Computed values

Compound & Method & Ground-state spin multiplicity \\
\hline
gaseous W(GeH2Br)Br4 & ωB97M-V//ωB97X-D3(BJ) & 2 \\
gaseous NiCpF & ωB97M-V//ωB97X-D3(BJ) & 3 \\